Computed values

Task: estimate the PBEsol ΔSCF on r2SCAN+rVV10 geometries result for a C atom (bonded to 2 H and 2 C; C-C 1.52 to 1.53 Å) of intact adsorbed BuOH on surface of dried amorphous SiO₂, with exposed Si atoms under strain and 1.4 free OH per square nanometre (adsorbed at an areal density of 0.69/nm²) (remark: its lab check passed, but had no case like this; one small patch, and a learned potential made the glass; the surface is metastable, as it has a lower form).
Answer: C 1s XPS binding energy referred to the vacuum level of the surface before adsorption and calibrated to a single measured peak 290.75 eV

Q: What does HSE06 ΔSCF on r2SCAN+rVV10 geometries give for a C atom (bonded to 2 H, C and S) of intact adsorbed BuSH on unpassivated silicon (100) in the p(2×2) tilted-dimer structure (adsorbed at an areal density of 0.85/nm²) (remark: its lab check passed, but had no case like this; less sure, as electrons probably drifted into a level that the hole pulls down)?
A: The C 1s XPS binding energy referred to the vacuum level of the surface before adsorption and calibrated to a single measured peak is 290.66 eV.

Q: What does r2SCAN ΔSCF on r2SCAN+rVV10 geometries give for a C atom (in C3H9Al, which has no bond to the surface; bonded to 3 H and Al; one of 3 alike) of the adsorbed product of the step O-SiMe3* + Al2Me6 → O-Al2Me5* + SiMe4 (earlier: SiMe3(NMe2) binds at O-H and loses NMe2 as HNMe2) on hydroxylated (0001) surface of α-Al₂O₃ with a bridging OH density of 15.3 nm⁻² (adsorbed at an areal density of 0.73/nm²) (remark: its lab check passed, but had no case like this; the product may have lower forms)?
A: The C 1s XPS binding energy referred to the vacuum level of the surface before adsorption and calibrated to a single measured peak is 287.55 eV.

Q: What does HSE06 ΔSCF on r2SCAN+rVV10 geometries give for a C atom (bonded to 3 H and C; one of 2 alike) of intact adsorbed iPrOH on pristine monoclinic HfO₂(-111) (adsorbed at an areal density of 0.76/nm²) (remark: its lab check passed, but had no case like this)?
A: The C 1s XPS binding energy referred to the vacuum level of the surface before adsorption and calibrated to a single measured peak is 290.38 eV.